Crystal & Symmetry & Functional & Crystallographic density D$_{x}$ [g/cm^3] & Decomposition energy ΔE$_{d}$ (compound minus competing phases) [meV atom⁻¹] & Cohesive energy E$_{c}$ [eV per atom] & Density of states at the Fermi level [per eV per atom] \\
\hline
zirconium gallium nitride (Zr$_{3}$Ga$_{2}$N) & P4$_{1}$32, No. 213 & DFT (r2SCAN) & 7.20 & 135 & 5.59 & 0.51 \\